{"formula": "Ba6Mg23", "sg": "Fm-3m", "xc": "r²SCAN", "mean Bader atomic volume of barium [Å3]": 35.5, "mean Bader atomic volume of magnesium [Å3]": 27.8}
{"formula": "Ba₂TeCl₂", "sg": "P3̄m1", "xc": "r²SCAN+rVV10", "electron effective mass in the ab plane [m_0]": 0.66, "electron effective mass along [001] [m_0]": 0.67}
{"formula": "Sr₅Ga₄", "sg": "C2/m", "xc": "r²SCAN", "unscreened Drude ħω_p [eV]": 2.07, "minimum unscreened plasma energy over polarizations [eV]": 1.60, "lowest plasmon frequency [eV]": 10.61, "localised surface plasmon Q factor (−ε1/ε2) for 633 nm light": 0.21, "αs (opaque sample) [%]": 49, "light transmittance τv of a 10 nm layer [%]": 36}
{"formula": "YAl6Si18O2N30", "sg": "P1", "xc": "r²SCAN", "shortest Si–N distance [Å]": 1.64, "shortest Si–O distance [Å]": 1.76, "shortest Al–N distance [Å]": 1.78, "shortest Al–O distance [Å]": 1.81, "shortest Y–N distance [Å]": 2.30}
{"formula": "C₁₇H₁₄O₂", "sg": "Cc", "xc": "r²SCAN+rVV10", "2p orbital population per C atom (occupied states)": 2.8, "barycentre of the filled part of the C 2p band referenced to the valence band edge Ev [eV]": -4.93, "1s orbital population per H atom (occupied states)": 0.7, "barycentre of the filled part of the H 1s band referenced to the valence band edge Ev [eV]": -6.06, "2p orbital population per O atom (occupied states)": 4.7, "barycentre of the filled part of the O 2p band referenced to the valence band edge Ev [eV]": -4.15}
{"formula": "TaTeS", "sg": "P2₁/m", "xc": "r²SCAN+rVV10", "compression modulus [GPa]": 41}
{"formula": "Fe₂Pt₅Ga", "sg": "Pbam", "xc": "r²SCAN", "ΔHf [eV per atom]": -0.42}
{"formula": "Sr2Pd4Ge3Si", "sg": "P-4m2", "xc": "r²SCAN", "shear modulus [GPa]": 35.2, "Young's modulus [GPa]": 93.8, "Poisson's ratio (μ)": 0.33, "density ρ [g/cm^3]": 7.22, "bulk modulus [GPa]": 92.7, "universal anisotropic index": 0.67}